Computed values

[DFT-r2SCAN] Y3Ga (space group Pm-3m): mass density = 5.21 g/cm³, formation energy ΔEcp relative to the most competing phases = 155 meV atom⁻¹, cohesive energy = 4.05 eV per atom, electronic DOS g(EF) = 0.67 per eV per atom
[DFT-r2SCAN] ZrSi2 (space group #181): bulk elastic modulus = 136 GPa
[r²SCAN+rVV10] BaCuTe2(001) surface (space group #129): surface energy = 0.31 J/m2
[DFT-r2SCAN] Y5Si4 (space group #14): ΔEf = -0.84 eV per atom
[the study of a defect (r²SCAN, against HSE06's band edges)] BiTaO4 (space group #2), point defect S_i: defect formation energy (DFE) with EF at the center of the band gap, under defect-favoring growth conditions = 3.11 eV, interstitial E_f at EF = Eg/2 (elemental chemical potential) = 2.88 eV
[DFT-PBEsol] NaNiAsO4 (space group #148): bulk elastic modulus = 77 GPa
[DFT-HSE06] ZnTe: theoretical Eg^dir = 2.30 eV [measured: band gap 2.26 eV (298 K)]
[DFT-r2SCAN] CaZn2F6(301) surface (space group #62): surface energy = 0.66 J/m2
[r²SCAN+rVV10] AgMg2GaS4(101) surface (space group #121): surface energy = 0.77 J/m2
[DFT-r2SCAN] Ti3Mn (space group #225): modulus of rigidity = 52 GPa, Young's modulus E = 130 GPa
[r²SCAN+U] AlVO3 (space group #148): theoretical band-gap energy = 1.38 eV
[DFT-r2SCAN] TiNb2AlC2 (space group #194): mass density = 6.03 g/cm³, cohesive energy = 6.82 eV per atom, electronic DOS g(EF) = 0.25 per eV per atom
[the study of adsorption in HSE06 (starting from r²SCAN+rVV10's structures)] Ga2SiTe(110) surface (space group #122): HSE06 adsorption energy of H = -0.26 eV
[DFT-r2SCAN] SrGaH5 (space group Pnma): ΔEf = -0.30 eV per atom
[the study of a defect in HSE06 (with r²SCAN's lattice and size correction)] cubic Dy2O3, point defect Nb_Dy (remark: 4f levels left out): donor level below the CBM (HSE06) = 1.21 eV, HSE06 acceptor ionisation energy of the defect, measured from the top of the valence band = 4.86 eV, deepest defect energy level above the VBM or below the CBM, whichever is closer (DFT-HSE06) = 2.17 eV
[DFT (LDA)] L12 Pd3Sn(110) surface (space group #221): surface energy = 1.86 J/m2
[DD-r²SCANH with spin-orbit coupling] Rb3YO3 (space group C2/m): Eg^dir − Eg (DD-r2SCANH) = 0.00 eV
[DFT-r2SCAN] ScTi2O5 (space group C2/c), (310) surface: surface energy = 1.23 J/m2
[r²SCAN+rVV10] YSbS3 (space group #14): ΔEf = -1.29 eV per atom
[DFT-r2SCAN] NiPt3Si4(012) surface (space group #11): r2SCAN E_ads(H2S, molecular) = -0.49 eV
[a calculation of effective masses (r²SCAN on HSE06's structure, without spin-orbit coupling)] Zn2SnS4 (space group I-4): m*_DOS,e = 0.24 m_0, m*_DOS,h = 2.28 m_0, direction-averaged hole mass = 0.90 m_0, minimum interband spacing to the next-higher band over near-edge electron states = 1.34 eV, m*e along the lightest axis = 0.24 m_0, electron effective mass in the heaviest direction = 0.28 m_0
[r²SCAN+rVV10] Zr8N7 (space group #12): bulk elastic modulus = 241 GPa
[DFT-r2SCAN] Sc4Se3S(201) surface (space group #65): E_vac − EF = 2.88 eV
[DFT-r2SCAN] Mo11FeSi24 (space group #5): ΔEf = -0.39 eV per atom